Computed values

[rev-vdW-DF2] the reaction Co(acac)3* → Co(acac)2* + acac* on Si-terminated CoSi2(111) precovered with 5.4 Cl per nm², 1.49 nm² cell, acac: acetylacetonate (remark: the barrier may be far too high, as the path may not begin at the reactant's lowest pose; a lower path may have been missed; DFT didn't follow the whole path): Co-O bond length in the transition state (breaking bond) = 1.91 angstrom, imaginary frequency of the transition state (magnitude, rigid slab) = 44 cm^-1, net charge on the adsorbate at the saddle point (Bader partitioning) = -0.04 e, ZPVE correction to the forward barrier height = -0.01 eV